1. the reaction HfH(cyclo[CCHCHCHCH])(NH)* → HfH(cyclo[CCHCHCHCH])* + NH* on Hf/N-terminated HfN(100): optB88-vdW//rev-vdW-DF2 (remark: this method puts whole depositions too far uphill) ΔE of reaction with adsorbates at infinite separation 1.93 eV
2. ferroelectric orthorhombic HfO2, Hf-site Al neighboring the H interstitial, charge +1, spin 1/2, about C1 symmetry, nucleus: O with 2 Hf at 2.04 to 2.13 Å and 1 O at 2.29 Å, with the most spin: HSE06 (remark: a lower, rearranged state exists; the electron may be partly the host's own) ¹⁷O A-tensor eigenvalue of smallest magnitude 54.2 MHz, principal component of A(¹⁷O) with the second-largest magnitude 55.8 MHz, oxygen-17 hyperfine interaction tensor eigenvalue farthest from zero -243 MHz, core spin-polarisation contribution to A_iso(¹⁷O) 85.3 MHz
3. iridium interstitial in amorphous hydrogenated silicon, 10 at.% hydrogen, charge 0, mean over cells' lowest sites: HSE06 on r2SCAN geometries (remark: not checked against measurements; a learned potential made the glass; an electronic state is unsure; the glass settled further in some cells) solution energy relative to a free iridium atom -7.69 eV
4. IrH(PF3)4* → Ir(PF3)4* + H* on Ir(111) precovered with 5.6 CO/nm², 1.61 nm² cell: harmonic transition-state theory on optB88-vdW//rev-vdW-DF2 (remark: the same calculation in rev-vdW-DF2 missed its lab check on clean surfaces' barriers; the barrier may be too high, as the path starts above the reactants' lowest state; may be too fast, as any rise to the separated fragments isn't counted) log10(reaction probability per collision from the gas) at 300 °C, site blocking by the layer ignored -9.1
5. bare Rh(111), ordered monolayer of the phosphonic acid C6H7O3P (R-PO(OH)2 → RPO3* + H2, R = phenyl), 4.6 molecules per nm², 2 per cell: optB88-vdW on rev-vdW-DF2 geometries (remark: this kind of calculation missed its lab check; such changes were mostly too negative; noisy by about 0.05 eV) overlayer-induced change in work function ΔW -1.29 eV
6. bare θ-TaN(0001), ending in Ta, surface Ta atom (bonded to H and 3 N; level with the adsorbate-free surface's top heavy atom; one of 2 alike) beside reacted EtSH (split into C2H5 (on Ta), S (on Ta) and H (on Ta)), coverage 1.12 per nm²: r2SCAN ΔSCF on r2SCAN+rVV10 geometries (remark: its lab check passed, but had no case like this; the surface is metastable, as it has a lower form; its calibration, in a metal, may not carry over; other products may be lower) EB(Ta 4f7/2) (EF = 0, calibrated to one experimental line) 22.72 eV
7. gaseous AuMe(N2), name: (dinitrogen)(methyl)gold: binary-encounter-Bethe (BEB) theory on G0W0 levels//ωB97X-D3(BJ) (remark: not checked against measurements) kiz (Maxwellian, Te = 2 eV) 4.3e-16 m³/s, kiz (Maxwellian, Te = 3 eV) 3.2e-15 m³/s, kiz (Maxwellian, Te = 5 eV) 1.9e-14 m³/s, kiz (Maxwellian, Te = 10 eV) 9.5e-14 m³/s
8. β-Ga2O3 in C2/m, Zn on Ga's site next to a vacancy of O, charge +1, on the O site with 3 Ga at 1.84 to 1.94 Å and the Ga site with 4 O at 1.84 to 1.87 Å, atom: Ga with 5 O at 1.89 to 2.02 Å, 2.2 Å from the defect: r2SCAN ΔSCF (remark: such values missed their lab check, which had only other elements) Ga 2p core-level shift relative to the same site in the perfect crystal 0.90 eV, Ga 2p BE shift referenced to the mean over Ga sites in the pristine host 0.85 eV, initial-state term of ΔEB(Ga 2p) (defective minus perfect crystal, same site) 0.97 eV, ΔEB(Ga 2p) due to final-state effects (vs. the same site in the pristine host) -0.07 eV
9. the aqueous cleavage of the Si-N bond of Si(OH)3-NHSiH3 (a cluster model of silicon nitride) by OH⁻, 4 further explicit waters, etchant at 1 mol/L, associative path: B3LYP-D4/C-PCM (remark: this method missed its lab check; ωB97M-V's Si-N barriers are far below those from measured etch rates) ΔG(lower → upper point) at T = 25 °C using the barrier-determining pair from ωB97M-V 81.0 kJ/mol
10. clean 4H-SiC (11-20), Cl atom (bonded to Hf; Cl-Hf 2.32 Å) of intact adsorbed HfCl4, coverage 0.93 per nm²: HSE06 ΔSCF on r2SCAN+rVV10 geometries (remark: its lab check passed, but had no case like this) binding energy Eb of the chlorine 2p3/2 level with respect to the vacuum level of the surface without adsorbates (calibrated to one measured line) 204.80 eV
11. the aqueous cleavage of the Si-N bond of SiF3-NHSiH3 (a cluster model of silicon nitride) by HF2⁻, 4 further explicit waters, etchant at 1 mol/L, associative path: LC-ωPBE-D3(BJ)/SMD//B3LYP-D4 (remark: this method missed its lab check) Gibbs free energy of association of the separated reactants into the reactant complex at 25 °C 25.3 kJ/mol, ΔG for forming the first intermediate, an adduct, from the separate reactants at 25 °C -18.1 kJ/mol, ΔG of the second intermediate vs. separated reactants (adduct, 25 °C) -4.9 kJ/mol, ΔG(INT3, adduct) vs. separated reactants at 25 °C -55.9 kJ/mol, free-energy change at 25 °C on going from the separated reactants to the fourth transition state (in which Si–N breaks and H is transferred) -24.0 kJ/mol, Gibbs free energy of the product complex relative to the separated reactants at 25 °C -67.5 kJ/mol
12. acetylacetone (enol) adsorbed on β-Si3N4(0001) with 6.0 Si-H and 6.0 NH per nm², coverage 0.67 per nm², intact: r2SCAN+rVV10 E_def(surface) 0.02 eV, distortion energy of the adsorbate, E_dist,ads 0.01 eV, adsorbate-surface interaction energy E_int at the adsorbed geometry -0.60 eV, nonlocal correlation contribution to the adsorption energy (dispersion) -0.32 eV
13. bare wurtzite ZnO(10-10), ordered monolayer of the sulfonic acid C6H6O3S (R-SO3H → RSO3* + H*, R = phenyl, H* on a surface anion), 2.39 molecules per nm², 2 per cell: rev-vdW-DF2 (remark: this kind of calculation missed its lab check; such tilts were far too large) average tail tilt angle from the surface normal 58 deg
14. zinc-blende AsGa, As-on-Ga antisite neighboring the H interstitial, net spin 1 μB at charge 0 and 0 μB at charge -1: r2SCAN (remark: one charge is never the lowest (negative U); this method missed its lab check) charge-state transition level (-1/0) referenced to the VBM 0.85 eV, charge-state transition level (-1/0) under the CBM 0.11 eV
15. Ge•(Si₂Ge) dangling bond near the relaxed Si0.5Ge0.5(001)/SiO2 boundary, 1.4 Å into the Si0.5Ge0.5 from interface 1, total charge +1, reaction: Ge-H + H on an anion → bare Ge + H2: HSE06 + transition-state theory with a kT/h prefactor (remark: one path at one site in one model; this method missed its lab check) base-10 logarithm of the reverse rate constant (s⁻¹) including zero-point energy at 125 °C 8.3, base-10 logarithm of the reverse rate constant (s⁻¹) including zero-point energy at 400 °C 10.4
16. a-In–Ga–Zn–O with cation ratio In:Ga:Zn = 1:2:1, O atom (bonded to 2 In, 1 Ga and 1 Zn; 3.90 Å from the defect) at interstitial H (charge -1; as a hydroxyl; nearest metals Zn at 2.5 Å, Zn at 2.5 Å, Ga at 2.6 Å, Ga at 2.6 Å and Ga at 2.9 Å): r2SCAN (remark: not checked against measurements; a learned potential made the glass; metals trap two of the electrons, and in HSE06 such forms are almost never as stable as charge +1; includes a lasting rearrangement of the glass; without the cell's charged background, about 0.2 eV higher per unit of positive charge; with the core hole its sign may differ) initial-state chemical shift of the O 1s binding energy from its mean in the defect-free film -0.25 eV, initial-state O 1s core-level binding energy shift relative to the same atom in the defect-free structure -0.11 eV
17. cassiterite (O2Sn), Sn-site Zn neighboring the H interstitial, in its lowest form at each charge: DD-r2SCAN (remark: not checked against measurements) lowest principal value of the defect elastic dipole, q = -1, Fermi energy at the valence-band maximum (expansion positive) 0.6 eV, middle eigenvalue of the elastic dipole tensor, charge state -1, EF at the valence band maximum (positive for lattice expansion) 3.9 eV, maximum principal elastic dipole, charge -1, EF − E_VBM = 0 (positive for expansion) 6.8 eV
18. Nb in place of one Ti atom in the top plane of the Ti(0001) surface: r2SCAN+rVV10 on rescaled rev-vdW-DF2 geometries (remark: the same calculation in rev-vdW-DF2 missed its lab check on pure metals; magnetic, but relaxed without spin) E_sub (Nb replacing Ti, solid Nb and Ti as references) 0.29 eV
19. diamond cubic Si in Fd-3m, Ga on Si's site next to interstitial Co, charge 0, spin 1, about C3v symmetry, nucleus: Si with 4 Si at 2.34 to 2.39 Å and 1 Co at 2.45 Å, 2.45 Å from the atom with the most spin, mean of 3 alike: HSE06 (remark: the isotropic part lacks core polarization) isotropic HFCC of ²⁹Si -6.09 MHz, ²⁹Si dipolar hyperfine coupling T (A∥ = a_iso + 2T) 0.71 MHz
20. the gas-phase protolysis Mo(CH2CHCH2)Cp(CO)2 + HN(CH3)2 → Mo(N(CH3)2)Cp(CO)2 + CH3CHCH2: ωB97M-V//ωB97X-D3(BJ) (remark: this method missed its lab check on transition metals' reaction enthalpies) enthalpy of reaction at 298 K 43.6 kJ/mol, ΔrG(100 °C, 1 bar) 37.1 kJ/mol, ΔrG(200 °C, 1 bar) 35.6 kJ/mol, ΔrG(300 °C, 1 bar) 34.1 kJ/mol, ΔrG(400 °C, 1 bar) 32.6 kJ/mol
21. AlN(10-10) with OH and H coadsorbed one per site on all first-layer Al and N atoms respectively, band of the antisymmetric Al-N stretch of NH bonded to three Al (9 modes per cell), 0.9 nm² cell: rev-vdW-DF2 intensity-weighted average harmonic wavenumber 642 cm^-1
22. hexagonal Ru in P63/mmc, #194, F-O complex (off-center substitutional F at the Ru site, interstitial O), 96-site supercell, 3.36 Å apart, sharing no host neighbours, F beside 3 Ru, O beside 4 Ru: PBEsol on rescaled r2SCAN geometries (remark: not checked against measurements; may include binding to the vacancy beside F; the interaction reaches far, so further shells and periodic images may matter) binding energy Eb (positive values indicate an attractive interaction) 0.390 eV
23. one additional S atom incorporated in an amorphous TaN matrix, in one cell, at the most stable site, with nearby atoms Ta 2.45, Ta 2.50, Ta 2.55, Ta 2.61, N 2.67, Ta 2.69, N 2.73, Ta 3.06 Å away, without zero-point energy: RPBE on rescaled r2SCAN geometries (remark: not checked against measurements; a most stable site has a host atom moved to another place, and a lower one may have been missed; a learned potential made the glass) solution energy per atom at the most stable site relative to triplet S2 gas -1.42 eV
24. surface reaction CH3NC(CH2)NCH2* → CH3NC(CH2)N* + CH2* on η2 CuAl(001) (Al/Cu termination, b < c < a setting): RPBE//rev-vdW-DF2 (remark: not checked against measurements) ΔE of reaction with adsorbates at infinite separation -0.80 eV
25. additional Y atom in phosphosilicate glass (PSG) containing one P atom for every eight Si atoms, charge 0, mean over cells' lowest sites: PBEsol on r2SCAN geometries (remark: not checked against measurements; the glass is a bond-switching model) incorporation energy with respect to bulk Y -1.81 eV, solution energy relative to a free yttrium atom -6.42 eV
26. alpha-quartz O2Si, Si-site Ge neighboring the H interstitial, net spin 0 μB at charge +1 and 1 μB at charge 0: r2SCAN (remark: it has rearranged away from the named sites; one charge is never the lowest (negative U); one vibration describes it poorly; the carrier changes its orbital on the way; such barriers missed their lab check, and real ones can be far lower) classical hole-capture energy barrier from the crossing of the configuration-coordinate curves, initial charge 0 0.31 eV
27. baddeleyite (O2Zr), Zr-site Sr neighboring an O vacancy, charge -2, on the O site with 3 Zr at 2.05 to 2.16 Å: r2SCAN (remark: the vacancy's electrons may be shared out unevenly) Q_O (Bader, single atom at r = 2.4 Å from the defect centre) -1.30 e, Q_O (Bader, single atom at r = 2.5 Å from the defect centre) -1.29 e, Q_Zr (Bader, single atom at r = 2.7 Å from the defect centre) 2.19 e, q_Bader(O) averaged over 2 atoms 2.7 Å from the defect center -1.35 e, Q_Zr (Bader, single atom at r = 2.8 Å from the defect centre) 2.02 e, Q_O (Bader, single atom at r = 2.8 Å from the defect centre) -1.33 e
28. the third transition state in the aqueous cleavage of the Si-O bond of Si(OH)3-OSi(CH3)3 (a cluster model of a silylated oxide or low-k film) by HF, 3 further explicit waters, etchant at 1 mol/L, associative path; at this point: Si-O breaks: B3LYP-D4/C-PCM silicon–oxygen separation along the bond to the leaving group 2.200 angstrom, magnitude of the imaginary vibrational frequency 118 cm^-1
29. NbSi2 in P6222, Os migration by the vacancy mechanism, on Nb's site, paired with a vacancy of Nb: PBEsol on r2SCAN geometries (remark: not checked against measurements; an upper bound; activation energies built on it missed their lab check) activation energy for migration in the [001] direction 5.25 eV, upper bound on the 3D migration barrier 5.55 eV, highest saddle-point energy for solute jumps, relative to the most stable solute–vacancy pair 4.73 eV
30. a bilayer of α-In2Se3-type Al2Se3 (fourfold side up) on α-In2Se3-type Al2Se3 (fourfold side down) sliding from AbBcA BaCcB to AbBcA CbAaC stacking, sites lettered from the bottom, anions in capitals: LDA (remark: the same calculation in r2SCAN+rVV10 missed its lab check) shear domain-wall width w from the Frenkel-Kontorova (FK) model 4.65 nm
31. *MoF6 → *MoF5 + *F on Mo(110) predosed with fluorine to 10.7 atoms nm⁻², 1.12 nm² cell: optB88-vdW//rev-vdW-DF2 (remark: this method puts whole depositions too far uphill; the layer rearranges into a higher form than its reference, and a lower one may exist; an adsorbed state may be short-lived; it may split as it lands; the layer has a lower arrangement that the search missed) ΔE of reaction with adsorbates at infinite separation -0.99 eV
32. amorphous In-Ga-Zn oxide (In:Ga:Zn = 2:1:1), O atom (bonded to 4 In; 2.86 Å from the defect) at an O vacancy holding two H (charge 0; as two H on metals; the missing O was bonded to 1 In, 2 Ga and 1 Zn; nearest metals Ga at 1.7 Å, Zn at 1.8 Å, In at 2.2 Å, Ga at 3.1 Å and In at 3.7 Å): HSE06 on r2SCAN geometries (remark: such values missed their lab check; a learned potential made the glass) ¹⁷O quadrupole coupling constant (C_Q) -3.44 MHz